F atom transfer from adsorbed SiClF3 to the Si-terminated Mo3Si(110) surface, leaving SiClF2* by RPBE//rev-vdW-DF2 (remark: the reactant is unbound in this method, so this means little) → forward barrier E_a,fwd, referenced to the adsorbed reactant 1.06 eV